Computed values

1. NiAgCu2 [P2/m]: vdW-DF3-opt1 volume 12.5 Å³/atom